Si2CN4 (silicon carbodiimide nitride) (Aea2), point defect Be_C / DD-RSH-CAM (remark: this charge state isn't settled) / minimum Be–N interatomic distance in charge state -1 1.41 angstrom / displacement of Be from the lattice site in charge state -1 0.23 angstrom / minimum Be–N interatomic distance in charge state -2 1.46 angstrom / displacement of Be from the lattice site in charge state -2 0.61 angstrom